Computed values

Within DFT-PBEsol, diffusion of the Si self-interstitial along the coincidence interface of Si-terminated CoSi2(111) with N-terminated WC-type TaN(0001) (matched at 7:12 surface cells, rotated by 10.9°, TaN strained by -2.2% and -2.2%) (remark: the same calculation in r2SCAN missed its lab check; an idealized interface; the defect's lowest form includes an antisite, and might come apart; a lower structure may exist; the clean interface may be only metastable) is found to have a defect segregation energy with respect to bulk CoSi$_2$ (negative = bound) of -1.84 eV.
Within DD-r2SCAN, a Hf atom occupying an Al lattice site complexed with a Mg atom occupying an Al lattice site in theta-Al$_2$O$_3$ (in its lowest form at each charge) (remark: its two charges lie on unlike sites or axes; not checked against measurements) is found to have a (0/-1) CTL above the VBM of 7.38 eV, a rate of change with pressure of E$_T$ − E$_V$ for the (0/-1) level of 7 meV/GPa and a pressure coefficient of the (0/-1) transition level relative to the conduction band, as depth below the CBM of 38 meV/GPa.